{"formula": "aminated (001) facet of monoclinic HfO2 with bridge sites occupied by NH2 at 3.8 groups/nm² and OH at 3.8 groups/nm²", "case": "reaction [C6H6N]* + HfCl4 → Cl* + [C6H6N]HfCl3 at a full inhibitor layer of aniline (bound by aniline + NH2* → C6H6N* + NH3; 3.8 per nm²), in-plane cell area 1.06 nm², pressure of the gas 10 Pa", "xc": "transition-state theory on ωB97M-V//r2SCAN+rVV10", "remark": "not checked against measurements; no saddle was found; the products lie above the transition state; the slab has a lower form; with estimated vibrations", "log10 of the reaction probability at 250 °C": -9.3}